| Compound | Symmetry | System | Theory | Remark | Interatomic distance of the most elongated Ce-O neighbor pair at 30% strain in tension [Å] | Interatomic distance of the most elongated Ce-O neighbor pair at 32.5% strain in tension [Å] | Interatomic distance of the most elongated Ce-O neighbor pair at 35% strain in tension [Å] |
|---|---|---|---|---|---|---|---|
| CeO₂ | No. 225 | fluorite lattice, pulled along [110], free to deform laterally and in shear | r²SCAN | past the first instability in r2SCAN | 2.846 | 2.891 | 2.937 |